Calculated properties

When the (11-20) In2PAs surface (P-6m2, no. 187) (3.9 Å film) is calculated with HSE06 (remark: doubtful: it includes the strain energy of another functional's geometry), the surface energy is 0.24 J/m².
When the La-Zn-Al compound LaZnAl (C2/m, no. 12) is calculated with BEEF-vdW, the density of states within about 0.4 eV of the Fermi level is 0.638 states/eV per atom.